As on the Sb site (next to 6 Te) in GeSb2STe3 (space group R3m, No. 160) (sublattice concentration 1/8) was studied in SevenNet-0 (machine-learned potential) (remark: doubtful: it includes the strain energy of another functional's geometry), where its substitution energy E_sub equals 0.23 eV.
Hf substituting for Nb (site 1 of 2) in TaNbSi4 (space group P2) (1 in 6) was studied in DFT-PBE (remark: doubtful: it includes the strain energy of another functional's geometry), where its substitution energy E_sub equals 0.14 eV.
Within PET-OMat-S (machine-learned potential), Ba on the Sr site in tetragonal HfSrO3 (space group I4/mcm, No. 140) (sublattice concentration 1/8) is found to have a substitution energy E_sub of 0.25 eV.
Ga on the Sn site in β-Sn3N4 (sublattice concentration 1/12) was studied in PBE+D3 (remark: doubtful: it includes the strain energy of another functional's geometry), where its substitution energy E_sub equals -0.15 eV.